Calculated properties

r²SCAN+rVV10 predicts that Xe(110) grown on InAs(110) has an ideal work of separation of 0.214 J/m2, a minimum atom–atom distance between film and substrate of 3.60 angstrom and an interfacial dipole energy of -0.538 eV.
r²SCAN+rVV10 predicts that ZrGe2(001) grown on LiBr(100), lattice match 2 (remark: this method failed a lab check: work of separation) has an ideal work of separation of 0.568 J/m2.